crystal & space group & system & functional & remark & result \\
\hline
ruthenium aluminide (RuAl) & P4/mmm & Al-site Ga, under -2.4% of biaxial strain in the (001) plane, 1 in 16 & GGA-PBEsol & - & a-axis length 2.905 Å; c 3.052 Å; doped-site bond distance d$_{avg}$, averaged over the 8 nearest neighbours 2.553 Å; relative change in volume per atom 0.058 % \\
Ga2TeSe & P-3m1 & sheet, 2 layers & PBE+D3(BJ) & - & E$_{vac}$ − E$_{VBM}$ 5.35 eV \\
(11$\bar{2}$0)-oriented Ti$_{2}$CN surface & R$\bar{3}$m & 7.5 Å film & DFT-LDA & - & mean nearest-neighbour (NN) spacing 2.020 Å; geometric slab thickness excluding atomic radii 6.032 Å; shortest interatomic contact 1.957 Å \\
PtPdGe2 & Pmn21 & (010) surface, 11.6 Å film & GGA-PBEsol & doubtful: it includes the strain energy of another functional's geometry & surface energy σ 1.58 J m⁻² \\
Rh$_{2}$CuS$_{4}$ & I4$_{1}$/amd & Cu-site Ga, 1 in 4 & GGA-PBE & doubtful & near-Fermi-level density of states (DOS, window half-width ≈ 0.4 eV) 0.302 states/eV per atom \\
Cs2Pt3S2Se2 & Fmm2 & (110) surface, 11.2 Å film & GGA-PBEsol & - & work function φ 3.98 eV \\
nickel germanide (NiGe) & - & thin (100)-oriented layer, about 8 Å thick, with Al for the outermost Ge & GGA-PBE & - & near-Fermi-level density of states (DOS, window half-width ≈ 0.2 eV) 0.563 states/eV per atom \\
rock-salt PbTe & Fm-3m & (001) surface, 16.4 Å film & RPBE & doubtful: it includes the strain energy of another functional's geometry & surface energy σ 0.09 J m⁻² \\